Computed values

| crystal | space group | functional | shear modulus [GPa] | Young's modulus [GPa] |
|---|---|---|---|---|
| ZnMoN₂ | P6₃mc, no. 186 | DFT (r2SCAN) | 112 | 294 |
| LiCu₅Al₆Te₁₂ | C2, no. 5 | DFT (r2SCAN) | 25 | 64 |